formula, symmetry, case, method, remark, log10 of the solubility in I atoms per host atom (100 °C), log10 of the solubility in I atoms per host atom (400 °C), log10 of the solubility in I atoms per host atom (800 °C)
Al, "Fm-3m, no. 225", "interstitial I atom, I pushes one Al aside and takes its lattice position, HI/H2 atmosphere at 1 bar of each gas, barring compound formation", RPBE on rescaled r2SCAN geometries, "not checked against measurements; the small cell strains the interstitial, raising its energy", -83.7, -48.1, -31.5
TiSi2, "Cmcm, no. 63", "interstitial I atom, I pushes one Si aside and takes its lattice position, I2 atmosphere at 1 bar, barring compound formation", r2SCAN+rVV10 on rescaled r2SCAN geometries, "not checked against measurements; the lowest interstitial has a host atom off its site, which may take a high barrier to reach; the small cell strains the interstitial, raising its energy", -121.1, -69.4, -45.4
TiSi, "Pnma, no. 62", "interstitial I atom, I pushes one Si aside and takes its lattice position, I2 atmosphere at 1 bar, barring compound formation", r2SCAN+rVV10 on rescaled r2SCAN geometries, "not checked against measurements; the lowest interstitial has a host atom off its site, which may take a high barrier to reach; in the undisturbed crystal it would dissolve less, bind to vacancies much more strongly and perhaps move faster; the small cell strains the interstitial, raising its energy", -114.3, -65.5, -42.8
Pd, "Fm-3m, no. 225", "interstitial I atom, I2 partial pressure of 1 bar, provided no compound precipitates", PBEsol on rescaled r2SCAN geometries, "not checked against measurements; run without spin, though r2SCAN would give the crystal moments; the small cell strains the interstitial, raising its energy", -65.2, -38.0, -25.3